Calculated properties

Within rev-vdW-DF2, surface-bound Co(CH2CHCH2)(CO)3 on silicon-terminated CoSi2(111) (remark: an adsorbed state has a lower form, perhaps behind a barrier) is found to have a maximum Co-C bond length within the adsorbate of 2.11 Å, a r(C–C) within the adsorbate of 1.41 Å and a d_C–O of the adsorbed species of 1.15 Å.